CoPtZn2 (P4/mmm), Ni_{Zn}, 1 of 16 replaced by r2SCAN => a-axis lattice constant 3.825 Å, lattice parameter c 3.624 Å, average distance from the dopant site to its 12 nearest neighbors 2.631 Å, ΔV/V (per-atom volumes) -0.491 %
TiSi2 (P3212), Mn_{Ti}, 1 of 9 replaced by MVS => density of electronic states g(E) within roughly 0.4 eV on either side of the Fermi level 0.346 states/eV per atom
Mg2Sc6C (Fm-3m) by PBEsol => density of electronic states g(E) within roughly 0.4 eV on either side of the Fermi level 1.168 states/eV per atom
SrCaGe (P-62m), (10-10) face, 13.9 Å thick by r²SCAN+D3(BJ) => calculated energy gap 0.00 eV
CuAsO2 (C2) by MACE-MPA-0 (machine-learned potential) => bulk modulus B0 59 GPa
Rb2Au2SeTe (Amm2) by r2SCAN => harmonic average of the effective mass of holes over crystal directions 0.752 m_e
IrNiCu2Al4 (Cmm2) by PBEsol => density of electronic states g(E) within roughly 0.4 eV on either side of the Fermi level 0.283 states/eV per atom
NiAl4 (I4/mmm), (110) face, 5.9 Å thick by r2SCAN => calculated energy gap 0.00 eV